Computed values

rock-salt niobium(IV) carbide, +0.8% isotropic strain within the (111) plane
functional: MEAM (force field)
ΔE vs. the undeformed cell: 2.890 meV/atom
average in-plane stress (tensile positive): 4.838 GPa

NiCu [I41/amd]
functional: PET-OMat-S (machine-learned potential)
ΔEf: 0.03 eV atom⁻¹

D022 tantalum trialuminide [I4/mmm, #139]
functional: r²SCAN
mean density of states in a window of roughly ±0.2 eV centred on EF: 0.134 states/eV per atom
isotropically averaged Drude plasma energy: 1.903 eV
in-plane Drude plasma frequency: 1.874 eV
intraband plasma frequency ωp (E ∥ c): 1.961 eV
bulk resistivity × MFP, directional mean: 56.29 10⁻¹⁶ Ω m²
(ρλ)_ab: 63.16 10⁻¹⁶ Ω m²

cubic boron monophosphide
functional: LDA
reciprocal of the direction-averaged inverse hole effective mass: 0.284 m0